Calculated properties

| Formula | Symmetry | System | Method | Mean-field T_N from exchange constants fitted to magnetic orderings [K] |
|---|---|---|---|---|
| polar corundum gallium iron oxide | - | transition: Néel | r²SCAN+U fit to orders, mean field | 590 |
| MgMnSeS | P4/nmm, no. 129 | transition: Néel | r²SCAN fit to orders, mean field | 217 |